{"formula": "monoclinic BaGe3Te4", "sg": "Pm, #6", "case": "+1.5% biaxial strain in the (100) plane", "xc": "TASK", "theoretical electronic band gap [eV]": 1.05}
{"formula": "TiSSe", "sg": "Cm", "case": "on the lattice of VSSe", "xc": "HSE06+D3(BJ)", "theoretical electronic band gap [eV]": 0.54}
{"formula": "cubic Sc4GeTe3", "sg": "Pm-3m, #221", "xc": "GAM", "theoretical electronic band gap [eV]": 0.00}
{"formula": "Ta5Al", "sg": "Cmmm", "case": "+2.25% uniaxial strain along [010]", "xc": "DFT (LDA)", "theoretical electronic band gap [eV]": 0.00}
{"formula": "orthorhombic Cs2K4I5Br", "sg": "Amm2, #38", "case": "+5.4% shear strain between [001] and [010]", "xc": "MS0", "theoretical electronic band gap [eV]": 4.56}
{"formula": "tetragonal HfTa3Nb4", "sg": "I4/mmm, #139", "xc": "DFT (r2SCAN)", "theoretical electronic band gap [eV]": 0.00}
{"formula": "monoclinic Y2Cr2C3", "sg": "C2/m, #12", "case": "+1% biaxial strain in the (001) plane", "xc": "DFT (LDA)", "theoretical electronic band gap [eV]": 0.00}
{"formula": "trigonal Hf4SnS7Se3", "sg": "P3m1, #156", "case": "+2.4% uniaxial strain along [11-20], other dimensions held", "xc": "HSE06+D3", "theoretical electronic band gap [eV]": 1.28}
{"formula": "trigonal LaZrCo2Ge2", "sg": "P-3m1, #164", "xc": "DFT (r2SCAN)", "theoretical electronic band gap [eV]": 0.00}
{"formula": "In4Al2N5As", "sg": "P3m1", "xc": "DFT (r2SCAN)", "theoretical electronic band gap [eV]": 0.00}
{"formula": "orthorhombic Cr3Au5", "sg": "Cmmm, #65", "xc": "DFT-PBEsol", "remark": "not the ground state", "theoretical electronic band gap [eV]": 0.00}
{"formula": "tetragonal CsK2AsO4", "sg": "I-42m, #121", "case": "+1% uniaxial strain along [110], other dimensions held", "xc": "DFT (LDA)", "theoretical electronic band gap [eV]": 3.22}
{"formula": "tetragonal LiBGeS4", "sg": "I-4, #82", "case": "I-4 order with 78% unlike pairs", "xc": "GW (G0W0@HSE06)", "theoretical electronic band gap [eV]": 3.31}
{"formula": "monoclinic C5H8O3S2", "sg": "P21/c, #14", "xc": "DD-r²SCANH", "theoretical electronic band gap [eV]": 6.09}
{"formula": "monoclinic CuCdAlSe3", "sg": "Cm, #8", "case": "on the lattice of CuCdAlS3", "xc": "DFT (r2SCAN)", "theoretical electronic band gap [eV]": 1.27}
{"formula": "HfSnO4", "sg": "P-3m1", "xc": "HSE06+D3(BJ)", "theoretical electronic band gap [eV]": 3.58}